Calculated properties

C [Fd-3m], Au on C's site, charge -1, 2 unpaired electrons, no free-carrier scattering, 1e20 defects/cm³ / PBEsol (partly with r²SCAN force constants) + T-matrix and Boltzmann transport (remark: the same calculation in r2SCAN missed its lab check on dopants that give free carriers; leaves out scattering by the defect's spin or reorientation; rough, as its spin state depends on the k-points) / lattice thermal conductivity at 300 K (with only the defect's mass change): 491 W/(m K) / lattice thermal conductivity at 300 K (with only the defect's force-constant change): 370 W/(m K)
columnar-ordered Sc-substituted wurtzite GaN (Sc on 50% of cation sites, filled columns parallel to the c axis), unstressed, Ga24Sc24N48 simulation cell, polarization switching of 48 f.u. along the lowest unconstrained path identified / HSE06 on r²SCAN+rVV10 geometries / calculated band gap (at the transition state): 2.73 eV
reaction Al(acac)(CH3)* → Al(acac)* + CH3* on Al/Rh-terminated RhAl(110), acac: acetylacetonate / harmonic transition-state theory on r²SCAN+rVV10//rev-vdW-DF2 (remark: the same calculation in rev-vdW-DF2 missed its lab check on barriers) / log10 of the forward rate constant in s⁻¹ (200 °C): 2.4 / log10 of the forward rate constant in s⁻¹ (300 °C): 4.7 / log10 of the forward rate constant in s⁻¹ (400 °C): 6.2 / log10 of the backward rate constant in s⁻¹ (300 °C, per site at unit coverages): 5.0
zinc-blende InAs [F-43m], I on As's site, in the growth that favours it most, with chemical potentials relative to the elements of -1.06 eV for I and -0.72 eV for As / r²SCAN+rVV10 with HSE06 band edges (remark: not converged with the cell's size; not checked against measurements) / formation energy with Fermi level at valence band top (charge +2): -0.02 eV / formation energy with Fermi level in mid gap: 0.41 eV
bare W(110) surface versus a methylated amorphous SiO2 surface used to model SiOCH, with 2.8 Si-CH3 and 1.4 OH per nm², initial uptake of tetrakis(dimethylamido)hafnium after the inhibitor butanal (100 Pa; a full layer wherever it stays), precursor supplied at 10 Pa / transition-state theory on r²SCAN+rVV10 (no better than guessing on published processes) (remark: this method missed its lab check on sticking probabilities; first steps on ideal surfaces, not a film's selectivity; one patch of a glass that a learned potential made; the slab may have a lower form; this approach missed its lab check on selectivity; uptake on SiOCH may be too high; uptake on W(110) may be too high) / log10 of the uptake rate on W(110) over that on SiOCH (150 °C): -17.8 / log10 of the uptake rate on W(110) over that on SiOCH (250 °C): -16.5 / log10 of the uptake rate on W(110) over that on SiOCH (350 °C): -15.5
gas-phase reaction MoO2Br2 + Si(OH)(OSiH3)3 → MoO2(OH)Br + SiBr(OSiH3)3, second reactant: a molecular model of a lone silanol; surface modeled: silica / CCSD(T)//ωB97X-D3(BJ) (remark: not checked against measurements) / reaction enthalpy at 298 K: 54.6 kJ/mol
RhSi [Pnma], P on Rh's site / RPBE (remark: not checked against measurements) / formation energy relative to that of P's most stable site (extreme Rh-rich limit, where a native defect costs no energy): 5.89 eV / formation energy relative to that of P's most stable site (extreme Si-rich limit, where a native defect costs no energy): 0.21 eV / formation energy relative to that of P's most stable site (chemical potentials midway between their two extremes): 3.05 eV
adsorbate-free (111) surface of CoSi2 with Si/Co/Si as its top three atomic layers, C atom (bonded to 3 H and N; one of 8 alike) of intact adsorbed Ti(NMe2)4, at a coverage of 0.91/nm² / r²SCAN on r²SCAN+rVV10 geometries / Bader charge of C (ground state): 0.28 e / Bader charge of C (with the core hole, counting its charge): -0.81 e / adsorbate's gain of Bader electrons with the core hole (which overstates the charge transfer): 0.54 / range of the initial-state C 1s shifts over the like atoms (highest less lowest): 0.21 eV
reaction Rh(Cp)* + H* → Rh* + CpH* on Rh(211) / RPBE//rev-vdW-DF2 (remark: this method puts whole depositions too far uphill) / reaction energy (each species adsorbed separately): 0.30 eV
AsH3 on pristine rutile-type TiO2(110), 0.87 intact molecules per nm² / RPBE-D3//r²SCAN+rVV10 (remark: not checked against measurements; depends on the slab's thickness) / adsorption energy (negative if bound): -0.63 eV
gaseous H2NO, name: aminoxyl radical / binary-encounter-Bethe (BEB) theory on Hartree-Fock orbitals with an ωB97M-V threshold (remark: not checked against measurements) / total electron-impact ionization cross section at 70 eV: 3.81 Å² / total electron-impact ionization cross section at 100 eV: 3.91 Å² / total electron-impact ionization cross section at 200 eV: 3.34 Å² / total electron-impact ionization cross section at 500 eV: 2.08 Å² / total electron-impact ionization cross section at 1000 eV: 1.29 Å²
polar orthorhombic (Pca21) ZrO2 with Ce on 6.25% of the cation sites, (111) film at 0% biaxial strain, one quasi-random Zr30Ce2O64 cell / r²SCAN+rVV10 / density: 6.095 g/cm³ / effective polar phonon frequency: 297 cm-1
O_i in a-In-Ga-Zn-O (In:Ga:Zn = 1:1:2), at a site where it rests at charge 0 as a peroxide ion, with O bonded to Zn at 1.98 Å, In at 2.30 Å, In at 2.33 Å, and O bonded to Zn at 2.05 Å, Zn at 2.30 Å, Fermi level at the conduction band minimum, against ½O2 / DD-PBE0 (remark: a learned potential made the glass; not checked against measurements, and a related check on crystals missed; one site in one model) / formation energy (charge 0): 0.96 eV / formation energy (charge -2): -2.55 eV
reaction Ru(dmbd)* → Ru(CH3C(CH)C(CH2)CH3)* + H* on Ru(10-15), dmbd: 2,3-dimethylbutadiene / rev-vdW-DF2 (remark: this method puts whole depositions too far uphill) / reaction energy (each species adsorbed separately): -0.12 eV
Si0.5Ge0.5(100)-(2×1) with one H per dimer atom, etch step Cl2(g) → Cl (on a further Ge) + Cl (on a further Si), with the surface's Ge-Si parted (the first reaction of Cl2 near the Ge-Si dimer bond of (*Si)2(*SiH)GeH), reactant-state bonds at one Ge centre: r(Ge–H) = 1.54 Å, r(Ge–Si) = 2.40/2.41/2.44 Å, cell area = 1.22 nm² / rev-vdW-DF2//r²SCAN+rVV10 (remark: not checked against measurements; one random arrangement of the alloy) / adsorption energy before reaction (negative if bound): -0.27 eV / reaction energy (from the separated reactants to the product): -3.00 eV
the aqueous cleavage of the Si-Si bond of Si(SiH3)2(OH)-SiH3 (a cluster model of silicon) by HF, 3 further explicit waters, etchant at 1 mol/L, associative path / PBE0-D3(BJ)/SMD//B3LYP-D4 (remark: this method missed its lab check) / Gibbs energy of the reactant complex relative to the separated reactants (25 °C): 13.9 kJ/mol / Gibbs energy of the first transition state relative to the separated reactants (Si-F forms and 2 H transfers, 25 °C): 66.1 kJ/mol / Gibbs energy of the intermediate relative to the separated reactants (adduct, 25 °C): 69.0 kJ/mol / Gibbs energy of the second transition state relative to the separated reactants (Si-Si breaks and 2 H transfers, 25 °C): 97.1 kJ/mol / Gibbs energy of the product complex relative to the separated reactants (25 °C): -60.3 kJ/mol
wurtzite zinc oxide, Ge atom occupying a Zn lattice site (GeZn), defects of charge +2 at 1×10²⁰ cm⁻³, no scattering by free electrons or holes, mean over crystal directions / PBEsol (partly with r²SCAN force constants) + T-matrix and Boltzmann transport (remark: the same calculation in r2SCAN missed its lab check on dopants that give free carriers; the defect's scattering is probably a little low) / lattice thermal conductivity at 200 K: 57.1 W/(m K) / lattice thermal conductivity at 400 K: 26.7 W/(m K) / lattice thermal conductivity at 600 K: 16.7 W/(m K)
net deposition reaction WCl5 (g) + 9⁄2 SiH3N(CH3)2 (g) -> WSi2 (s) + 9⁄2 HN(CH3)2 (g) + 5⁄2 SiCl2 (g) + 9⁄2 H2 (g) / RPBE//rev-vdW-DF2 (remark: this method missed its lab check, putting depositions too far uphill) / electronic reaction energy: -0.32 eV / reaction free energy with each gas at 1 bar (200 °C): -3.82 eV / reaction free energy with each gas at 1 bar (300 °C): -4.54 eV / reaction free energy with each gas at 1 bar (400 °C): -5.26 eV
dissociation of adsorbed SiHI into adsorbed SiI and H on Mo(321) / rev-vdW-DF2 / Si-H distance in the transition state (breaking bond): 1.86 Å / magnitude of the transition state's imaginary frequency (rigid slab): 247 cm-1 / net Bader charge on the adsorbate in the transition state: -0.59 e / zero-point correction to the forward barrier: -0.06 eV
Mo native oxide, modeled as a-MoO3 with 4.1 OH/nm², tricarbonyl(trimethylenemethane)ruthenium adsorbed on a full inhibitor layer of (dimethylamino)trimethylsilane (bound by SiMe3(NMe2) + H* → SiC3H9* + C2H7N; 2.7 per nm²), supercell area 1.46 nm², p_gas = 10 Pa / transition-state theory on rev-vdW-DF2//r²SCAN+rVV10 (remark: not checked against measurements; one patch of a glass that a learned potential made; with estimated vibrations) / log10 of the equilibrium fractional coverage by the intact molecule, ignoring reactions (250 °C): -10.4
hydrogenated amorphous carbon (a-C:H) with 36% H (modelled as C96H54), one Ar atom, at one cell's bottleneck, in a ring of 27 C atoms, centred 1.47 Å from the nearest atom of the undisturbed glass, closest contact Ar to H 2.23 Å / PBE0-D3(BJ) on r²SCAN+rVV10 geometries (remark: not checked against measurements; the glass is a bond-switching model) / barrier to permeation (highest point of the easiest path through the glass, relative to the free gas): 2.07 eV / barrier to diffusion (highest point of the easiest path through the glass, relative to the lowest site): 1.75 eV
amorphous phase of In-Ga-Zn-O with 1:3:6 cation stoichiometry, Ga atom (neighbours O at 1.85, 1.88 and 1.96 Å; H at 1.55 Å; nearest metal Zn at 2.75 Å; 1.55 Å from the defect) at an O vacancy holding two H (charge 0; as two H on metals; the missing O was bonded to 1 Ga and 3 Zn; nearest metals Zn at 2.0 Å, Zn at 2.1 Å, Ga at 2.6 Å, Zn at 2.8 Å and Zn at 3.3 Å) / r²SCAN ΔSCF (remark: not checked against measurements; a learned potential made the glass) / core-level Ga 2p binding-energy shift (relative to its element's mean in the defect-free film): 0.51 eV
the reaction cyclo[C(CH3)(SiH)CHCHCHCH]* → (MeCp)* + SiH* on Sc/Si-terminated ScSi(010) (axes c < a < b) / RPBE//rev-vdW-DF2 (remark: the program warned about an electronic state) / activation barrier from the adsorbed reactant: 0.28 eV
Sr:HfO2 in the antipolar Pbca phase, 9.38 cation% Sr, with compensating V_O on 4.69% of O sites, zero stress, one Hf29Sr3O61 special quasirandom structure (SQS) / HSE06 on r²SCAN+rVV10 geometries (remark: not checked against measurements) / calculated band gap (counting any defect levels): 5.58 eV
ordinary Si-O bond in the near-interface region of a-SiO2 on a-InGaZnO4, model 2, 2.1 Å into the amorphous SiO2 from interface 1, total charge 0, reaction: Si-O + a free H atom → Si• + H-O / r2SCAN (remark: one path at one site in one model; an end point may not be fully relaxed; a higher saddle may be missing; more than one step, with one saddle converged; not checked against measurements) / energy of the transition state relative to the neutral site alone and a free H atom: 0.79 eV
reaction NbO2(OH)(g) + e⁻ → NbO(OH)⁺(g) + O⁻(g) + e⁻ / CCSD(T)//ωB97X-D3(BJ) (remark: not checked against measurements; some of this molecule's thresholds have a large triples correction) / thermochemical threshold energy at 0 K: 12.76 eV
amorphous InGaZnO4 surface with an OH density of 6.9 nm⁻², etch step *Ga + *OH + HF(g) + NH3(g) → *Ga-F + H2O(g) + NH3(g) (HF turning OH into H2O, with NH3 as the proton's relay, with its F going to Ga), lateral cell area of 1.16 nm² / r²SCAN+rVV10 (remark: not checked against measurements; a higher saddle may lie on the way; one patch of a glass that a learned potential made; the saddle covers only a later part of the step; the surface is metastable, as it has a lower form) / activation barrier (from the start of the path): 0.22 eV / transition-state energy (relative to the separated reactants): -1.82 eV / overall barrier (largest rise from any state to a later one, desorption included): 1.70 eV
vacancy-compensated Sc-doped Pca2₁ Hf0.5Zr0.5O2, Sc on 12.5% of cation sites and vacancies on 3.12% of O sites, (001) film, -2% biaxial strain, Hf14Zr14Sc4O62 SQS cell, single domain, axis 1 = long axis, axis 3 ∥ P (fluorite reference) / LDA (remark: not checked against measurements; the polar phase is strongly distorted) / elastic constant C44: 66 GPa / elastic constant C55: 65 GPa / elastic constant C66: 100 GPa
the aqueous cleavage of the Si-Ge bond of Si(GeH3)2(OH)-GeH3 (a cluster model of SiGe) by HF2⁻, 3 further explicit waters, etchant at 1 mol/L, associative path / ωB97M-V/SMD//B3LYP-D4 (remark: this method missed its lab check; a structure keeps a stray imaginary mode) / Gibbs energy of the second intermediate relative to the separated reactants (with the bond broken and a new group on the center, 25 °C): 38.9 kJ/mol
hydrogen-terminated silicon (111) surface (one H per topmost atom) after replacing 5.2 hydrogen atoms per square nanometer with bromine, recoil ejection of Br from the surface, outermost Br atom with 1 Br-Si bond to the surface, 4.904 eV recoil along the outward surface normal, 1.15 nm² cell, 0 K, single trajectory / r²SCAN molecular dynamics / greatest force pulling the Br back: 2.38 eV/Å / rise of the Br at the greatest force: 0.60 Å / angle of its flight from the normal (as the Br comes clear): 2 degrees / kinetic energy of its lateral motion (as the Br comes clear): 0.00 eV / kinetic energy of the slab (as the Br comes clear): 0.35 eV / largest displacement in the slab (as the Br comes clear): 0.57 Å
amorphous phase of In-Ga-Zn-O with 1:3:2 cation stoichiometry, Ga atom (bonded to 4 O; 2.71 Å from the defect) at an O vacancy holding two H (charge 0; as two H on metals; the missing O was bonded to 1 In, 1 Ga and 2 Zn; nearest metals Zn at 1.7 Å, Ga at 1.9 Å, Zn at 2.3 Å, In at 2.4 Å and Zn at 3.5 Å) / HSE06 on r²SCAN geometries (remark: such values missed their lab check; a learned potential made the glass) / quadrupole coupling C_Q of ⁷¹Ga: -21.2 MHz
interstitial Cu in amorphous TiO2, net charge +2, mean of the cells / r2SCAN (remark: a learned potential made the glass) / Bader charge of Cu (at the start of migration): 1.24 e / net spin moment (at the start of migration): 1 μB / distance from Cu to its nearest atom (at the start of migration): 1.89 Å / strain energy of the glass (at the start of migration): 1.63 eV